We ran r2SCAN ΔSCF on r2SCAN+rVV10 geometries on a surface O atom (bonded to H and 2 La; donating an H bond to O; 0.1 Å above the adsorbate-free surface's top heavy atom) beside the adsorbed product of the step O-Zr(NEtMe)3* + H2O → O-Zr(NEtMe)2(OH)* + HNEtMe (earlier: Zr(NEtMe)4 binds at O-H and loses NEtMe as HNEtMe) on hydroxylated h-La<sub>2</sub>O<sub>3</sub>(0001) with 10.0 OH nm⁻² (surface coverage 0.83 nm⁻²) (remark: its lab check passed, but had no case like this; one of several forms of this termination; the surface is metastable, as it has a lower form; the substrate's O line converged slowly; the product may have lower forms) and found that its O 1s BE shift from the substrate line (initial-state part only) is 0.21 eV.
When an O atom (bonded to 2 Si at 1.67 Å with an angle of 158°; 1.3 Å from the defect's centre; 0.4 Å into the Si0.75Ge0.25 from the Si0.75Ge0.25/SiO2 interface at the channel's upper face) at a Si vacancy (charge -1; spin moment 1 μB; 1.7 Å into the Si0.75Ge0.25 from the Si0.75Ge0.25/SiO2 interface at the channel's upper face) in a stack of HfO<sub>2</sub>/SiO<sub>2</sub>/strained-Si<sub>0.75</sub>Ge<sub>0.25</sub>(001) stack (Si in-plane lattice parameter) is calculated with PBEsol ΔSCF on HSE06 geometries (remark: atoms' shifts narrowly missed their lab check; one small model of the interface; the alloy is an ordered stand-in; atoms move off their sites), the initial-state component of the O 1s CLS vs. the same atom in the defect-free cell is -0.22 eV and the contribution of final-state screening to the oxygen 1s XPS shift compared with the same atom without the defect is -0.19 eV.
We ran PBEsol ΔSCF on HSE06 geometries on an O atom (bonded to 2 Si at 1.60 to 1.62 Å with an angle of 161°; 4.1 Å from the defect's centre; 1.9 Å into the amorphous SiO2 from the interface) at a Si dangling bond (backed by three Si, a centre of the Pb family) (charge 0; spin moment 1 μB; 1.1 Å into the Si from the interface) in a stack of Si(111) with an overlayer of SiO<sub>2</sub> (model 2) (remark: atoms' shifts narrowly missed their lab check; one small model of the interface) and found that its oxygen 1s chemical shift excluding final-state screening, referred to the average photoemission line inside the amorphous SiO<sub>2</sub> film without the defect is 0.04 eV and its O 1s final-state shift, referenced to the mean peak position in the interior of the pristine amorphous SiO<sub>2</sub> is -0.53 eV.
We ran r2SCAN ΔSCF on r2SCAN+rVV10 geometries on an O atom (bonded to C) of intact adsorbed CO on surface-fluorinated monoclinic HfO<sub>2</sub>(001) bearing 7.6 bridging fluorine atoms per square nanometer (surface coverage 0.95 nm⁻²) (remark: its lab check passed, but had no case like this; one of several forms of this termination; the surface is metastable, as it has a lower form) and found that its O 1s BE shift from the substrate line (initial-state part only) is 3.33 eV.
We ran PBEsol ΔSCF on HSE06 geometries on an O atom (bonded to 2 Si at 1.61 to 1.65 Å with an angle of 138°; 3.3 Å from the defect's centre; 0.4 Å into the amorphous SiO2 from the interface) at a Si dangling bond (backed by three Si, a centre of the Pb family) (charge 0; spin moment 1 μB; 1.0 Å into the Si0.75Ge0.25 from the interface) in a stack of film of SiO<sub>2</sub> on (110) Si<sub>0.75</sub>Ge<sub>0.25</sub> fully strained to Si (remark: atoms' shifts narrowly missed their lab check; one small model of the interface) and found that its initial-state component of the O 1s CLS vs. the same atom in the defect-free cell is 0.00 eV and its contribution of final-state screening to the oxygen 1s XPS shift compared with the same atom without the defect is -0.03 eV.
When an O atom (in C3NiO3; bonded to C; O-C 1.14 Å) of the adsorbed product of the step Ni(CO)4 → Ni(CO)3* + CO* on bare Ir(111) (coverage 0.98 per nm²) is calculated with r2SCAN ΔSCF on r2SCAN+rVV10 geometries (remark: not checked against measurements; the product may have lower forms), the O 1s BE shift, initial-state part (adsorbate-free surface WF added, reference: O bonded to C in gas-phase Ni(CO)<sub>4</sub>) is 0.36 eV.
When an O atom (bonded to 3 Hf at 1.98 to 2.18 Å; 5.1 Å from the defect's centre; 3.3 Å into the amorphous HfO2 from the interface) at a Se vacancy with added 2 F (charge -1; spin moment 1 μB; 1.3 Å into the monolayer WSe2 from the interface) in a stack of amorphous HfO<sub>2</sub>/monolayer WSe<sub>2</sub> stack is calculated with PBEsol ΔSCF on HSE06+D3(BJ) geometries (remark: atoms' shifts narrowly missed their lab check; one small model of the interface), the oxygen 1s chemical shift excluding final-state screening, referred to the average photoemission line inside the amorphous HfO<sub>2</sub> film without the defect is -0.21 eV and the O 1s final-state shift, referenced to the mean peak position in the interior of the pristine amorphous HfO<sub>2</sub> is 0.08 eV.
When an O atom (in O4Ru; bonded to Ru) of reacted RuO4 (split into O3Ru (on Ga and N) and O (on Ga)) on pristine GaN (10-10) facet (surface coverage 1.01 nm⁻²) is calculated with r2SCAN ΔSCF on r2SCAN+rVV10 geometries (remark: not checked against measurements; other products may be lower), the O 1s BE shift, initial-state part (reference: O bonded to Ru in gas-phase RuO<sub>4</sub>) is -1.02 eV.
When a surface O atom (bonded to Si, and to O of the adsorbate; 1.3 Å below the adsorbate-free surface's top heavy atom) beside adsorbed atomic O on α-cristobalite SiO<sub>2</sub>(101) bearing 4.9 Si-H bonds per nm² (surface coverage 0.61 nm⁻²) is calculated with r2SCAN ΔSCF on r2SCAN+rVV10 geometries (remark: its lab check passed, but had no case like this; at best metastable, as a reacted form is lower; a bond of the surface opens), the O 1s BE shift from the substrate line (initial-state part only) is 1.52 eV.
We ran r2SCAN ΔSCF on r2SCAN+rVV10 geometries on an O atom (bonded to C) of intact adsorbed CO on hydroxyl-covered monoclinic ZrO<sub>2</sub>(-111) with a bridging OH density of 4.5 × 10¹⁴ cm⁻² (surface coverage 0.75 nm⁻²) (remark: its lab check passed, but had no case like this) and found that its O 1s BE shift from the substrate line (initial-state part only) is 4.04 eV.
We ran PBEsol ΔSCF on HSE06 geometries on an O atom (bonded to 1 Si at 1.59 Å and 1 Ga at 1.80 Å with an angle of 126°; 4.1 Å from the defect's centre; 0.9 Å into the amorphous SiO2 from the interface at the Ga face (0001) of GaN) at an N vacancy with added O (charge 0; spin moment 1 μB; 1.4 Å into the GaN from the interface at the Ga face (0001) of GaN) in a stack of GaN with SiO<sub>2</sub> films on its polar faces (remark: atoms' shifts narrowly missed their lab check; one small model of the interface) and found that its initial-state component of the O 1s CLS vs. the same atom in the defect-free cell is -1.10 eV and its contribution of final-state screening to the oxygen 1s XPS shift compared with the same atom without the defect is 0.25 eV.
We ran r2SCAN ΔSCF on r2SCAN+rVV10 geometries on a surface O atom (bonded to H and Zn, and to Cl of the adsorbate; 0.6 Å above the adsorbate-free surface's top heavy atom) beside intact adsorbed Cl2 on hydroxylated (0001) slab of wurtzite ZnO (bridging OH: 5.6 nm⁻²) (surface coverage 0.92 nm⁻²) (remark: its lab check passed, but had no case like this; the slab has an unscreened polarization field; partly dissociated, with a bond stretched by over 18%; the slab's own field lowers the top's lines by roughly 0.2 eV against the substrate's; at best metastable, as a reacted form is lower; a bond of the surface opens) and found that its O 1s BE shift from the substrate line (initial-state part only) is 2.13 eV.